Computed values

compound; space group; system; method; remark; result
SnIr; P-3m1; nickel dopant on a tin site (NiSn), 1/18 substitution; DFT-r2SCAN; doubtful; substitution energy 2.70 eV
La2Y2Sn2O; I4/mmm; -; DFT-PBEsol; -; density of states within about 0.4 eV of the Fermi energy 0.795 states/eV per atom
Al2Ni3; Fdd2; -; r2SCAN+rVV10; -; density of states within about 0.4 eV of the Fermi energy 0.603 states/eV per atom
RhSc3(001); Pnma; t_film = 9.0 Å; DFT-HSE06; doubtful: it includes the strain energy of another functional's geometry; surface energy γ 1.46 J m-2
CsSbF4 (cesium tetrafluoroantimonate); C2; (100)-oriented surface, t_film = 7.5 Å; DFT-r2SCAN; -; electron affinity χ 2.16 eV
ordered In0.25Ga0.75Se; -; aluminum dopant on a gallium site (AlGa) (site 3 of 3) in a sheet, 1/12 substitution; DFT-r2SCAN; -; substitution energy -0.42 eV
15R-zinc monosulfide; R3m; niobium dopant on a zinc site (NbZn) (site 4 of 5), Nb doping level: 20%; PBEsol+DMFT; -; "max. long-lived d moment (PM state) 0.868 Bohr magnetons; largest instantaneous d-shell magnetic moment 1.964 Bohr magnetons"
Fe4Rh5Cu; P4/mmm; (101) surface, 11.7 Å film; DFT-HSE06; -; vacuum work function 3.85 eV